Calculated properties

| compound | case | method | remark | result |
|---|---|---|---|---|
| gaseous SrF2 | name: strontium difluoride | ωB97M-V//ωB97X-D3(BJ) | not checked against measurements | vertical ionization energy 11.42 eV; first adiabatic ionization energy 10.38 eV; EA (vertical) 0.54 eV; electron affinity (adiabatic) 0.61 eV; anion VDE 0.74 eV |
| gaseous CHCl2Br | name: bromodichloromethane | r2SCAN-D4//ωB97X-D3(BJ) | this method's mean absolute error is over its lab check's limit | vertical ionization energy 10.38 eV |
| gaseous MoOClI | name: chloroiodooxomolybdenum | PBE0-D3(BJ)//ωB97X-D3(BJ) | not checked against measurements | vertical ionization energy 9.03 eV; first adiabatic ionization energy 8.88 eV; electron affinity (adiabatic) 2.08 eV |
| gaseous BBrI2 | name: bromodiiodoborane | r2SCAN-D4//ωB97X-D3(BJ) | this method's mean absolute error is over its lab check's limit | vertical ionization energy 9.04 eV |
| gaseous SnCl2Br | name: bromodichlorotin | CCSD(T)//ωB97X-D3(BJ) | not checked against measurements | vertical ionization energy 9.37 eV; first adiabatic ionization energy 8.49 eV; EA (vertical) 3.37 eV; electron affinity (adiabatic) 4.11 eV; anion VDE 4.56 eV |
| gaseous Zn(O2CH)2 | name: bis(formato)zinc | ωB97M-V//ωB97X-D3(BJ) | not checked against measurements | vertical ionization energy 11.51 eV; IE_ad (rearranged cation structure) 10.53 eV; adiabatic electron affinity (rearranged anion) 0.71 eV; vertical detachment energy of the rearranged anion 2.34 eV |
| gaseous NH2I | name: iodoamine | CCSD(T)//ωB97X-D3(BJ) | - | vertical ionization energy 9.29 eV |
| gaseous Cu(NEtMe) | name: (ethylmethylamido)copper | ωB97M-V//ωB97X-D3(BJ) | not checked against measurements | vertical ionization energy 6.88 eV; first adiabatic ionization energy 6.60 eV; EA (vertical) 0.67 eV; electron affinity (adiabatic) 0.78 eV; anion VDE 0.86 eV |
| gaseous Cu(OH)(Me-amd) | name: (N,N'-dimethylacetamidinato)(hydroxo)copper | r2SCAN-D4//ωB97X-D3(BJ) | not checked against measurements | vertical ionization energy 7.40 eV; vertical detachment energy of the rearranged anion 2.39 eV |
| gaseous PHBr | name: bromohydridophosphorus | B2GP-PLYP-D3(BJ)//ωB97X-D3(BJ) | not checked against measurements | vertical ionization energy 8.99 eV; first adiabatic ionization energy 8.91 eV; EA (vertical) 1.33 eV; electron affinity (adiabatic) 1.48 eV; anion VDE 1.56 eV |
| gaseous MoH2Cl2 | name: dichlorodihydridomolybdenum | B2GP-PLYP-D3(BJ)//ωB97X-D3(BJ) | not checked against measurements | vertical ionization energy 8.90 eV; EA (vertical) 1.74 eV; electron affinity (adiabatic) 2.35 eV; anion VDE 2.81 eV |
| gaseous CoS2 | name: cobalt disulfide | ωB97M-V//ωB97X-D3(BJ) | not checked against measurements; a ground state's spin is unsure | vertical ionization energy 9.22 eV; IE_ad (rearranged cation structure) 6.86 eV; EA (vertical) 3.23 eV; electron affinity (adiabatic) 3.33 eV; anion VDE 3.42 eV |
| gaseous Rh(NMe2)2 | name: bis(dimethylamido)rhodium | ωB97M-V//ωB97X-D3(BJ) | not checked against measurements; spin-contaminated | vertical ionization energy 6.95 eV |
| gaseous RuF2(NH2) | name: amidodifluororuthenium | r2SCAN-D4//ωB97X-D3(BJ) | not checked against measurements; a ground state's spin is unsure | vertical ionization energy 8.67 eV; first adiabatic ionization energy 8.45 eV; EA (vertical) 1.19 eV; electron affinity (adiabatic) 1.95 eV |
| gaseous CF3OCF3 | name: bis(trifluoromethyl) ether | ωB97M-V//ωB97X-D3(BJ) | - | vertical ionization energy 14.10 eV; first adiabatic ionization energy 12.93 eV |
| gaseous RuO2F2 | name: difluorodioxoruthenium | CCSD(T)//ωB97X-D3(BJ) | not checked against measurements | vertical ionization energy 11.06 eV; first adiabatic ionization energy 10.89 eV; EA (vertical) 2.61 eV; electron affinity (adiabatic) 3.28 eV |
| gaseous IrF3(OH) | name: trifluoro(hydroxo)iridium | B2GP-PLYP-D3(BJ)//ωB97X-D3(BJ) | not checked against measurements; includes a large, rough spin-orbit shift | vertical ionization energy 11.82 eV |
| gaseous Al(SiH3) | name: (silyl)aluminium | ωB97M-V//ωB97X-D3(BJ) | not checked against measurements | vertical ionization energy 7.58 eV; first adiabatic ionization energy 7.34 eV; EA (vertical) 0.47 eV; electron affinity (adiabatic) 0.57 eV; anion VDE 0.60 eV |
| gaseous TiCl2(NEt2) | name: dichloro(diethylamido)titanium | B2GP-PLYP-D3(BJ)//ωB97X-D3(BJ) | not checked against measurements | vertical ionization energy 7.29 eV; IE_ad (rearranged cation structure) 7.00 eV; EA (vertical) 0.66 eV; electron affinity (adiabatic) 1.13 eV; anion VDE 1.58 eV |
| gaseous MoO2MeCl | name: chloro(methyl)dioxomolybdenum | PBE0-D3(BJ)//ωB97X-D3(BJ) | not checked against measurements | vertical ionization energy 11.27 eV; IE_ad (rearranged cation structure) 9.28 eV; EA (vertical) 1.52 eV; electron affinity (adiabatic) 2.12 eV; anion VDE 2.61 eV |
| gaseous In(SH) | name: (sulfanyl)indium | r2SCAN-D4//ωB97X-D3(BJ) | not checked against measurements | vertical ionization energy 8.46 eV; first adiabatic ionization energy 8.46 eV; EA (vertical) 0.50 eV; electron affinity (adiabatic) 0.58 eV; anion VDE 0.60 eV |
| gaseous SnF | name: tin monofluoride | PBE0-D3(BJ)//ωB97X-D3(BJ) | not checked against measurements | vertical ionization energy 7.34 eV; first adiabatic ionization energy 7.29 eV; EA (vertical) 1.09 eV; electron affinity (adiabatic) 1.15 eV; anion VDE 1.21 eV |
| gaseous P(OH) | name: hydroxophosphorus | ωB97M-V//ωB97X-D3(BJ) | not checked against measurements | vertical ionization energy 8.51 eV; first adiabatic ionization energy 8.28 eV; EA (vertical) 0.49 eV; electron affinity (adiabatic) 0.62 eV; anion VDE 0.74 eV |
| gaseous BHI2 | name: diiodoborane | CCSD(T)//ωB97X-D3(BJ) | - | vertical ionization energy 9.54 eV |